First-principles data

According to DFT-r2SCAN, TiRuCu2 (P4/mmm) has an electronic DOS in a window of about ±0.2 eV centered on the Fermi energy of 0.229 states/eV per atom, a mean carrier speed at the Fermi energy of 3.401 10⁵ m/s, a direction-averaged Drude plasma frequency of 2.687 eV, an unscreened plasma energy in the basal plane of 2.557 eV, an intraband plasma frequency ωp (E ∥ c) of 2.929 eV and a ⟨ρλ⟩ (orientational average) of 35.65 10⁻¹⁶ Ω m². At the B3LYP level, MgK2ZnH2F4 (I4/mmm) shows a Debye temperature from elastic wave velocities of 393.8 K. At the MACE-MPA-0 (machine-learned potential) level, Zr2PdPt3Al2 (P3m1) shows a formation energy per atom of -1.08 eV per atom. According to DFT-HSE06, W8NbMo (P-1) (biaxially strained by -3% in the (001) plane) has a computed energy gap of 0.00 eV.